| Compound | Space group | Method | Volume [Å³ per atom] |
|---|---|---|---|
| In₃GaPAs₃ | No. 25 | PBE+D3 | 26.9 |